Calculations on an O atom (in C3H11AlNO3; bonded to H and O; accepting an H bond from O) of the adsorbed product of the step O-AlH2(NMe3)* + O3 → O-AlH(NMe3)(OOOH)* (earlier: AlH3(NMe3) binds at O-H and loses H as H2) on (101)-oriented α-cristobalite SiO2 with a single-silanol surface concentration of 4.9 × 10¹⁴ cm⁻² (θ = 0.61 nm⁻²) with r²SCAN ΔSCF on r²SCAN+rVV10 geometries (remark: its lab check passed, but had no case like this; the product may have lower forms) yield an O 1s initial-state shift vs. the substrate line of 2.53 eV.
With r²SCAN ΔSCF on r²SCAN+rVV10 geometries, we obtain for an O atom (bonded to C, and to Hf of the surface; O-C 1.17 Å, O-surface Hf 2.45 Å; one of 2 alike) of intact adsorbed dicobalt hexacarbonyl tert-butylacetylene on bare, unpassivated (-111) surface of the monoclinic polymorph of HfO2 (θ = 0.76 nm⁻²) (remark: its lab check passed, but had no case like this; at best metastable, as a reacted form is lower) an O 1s initial-state shift vs. the substrate line of 2.47 eV.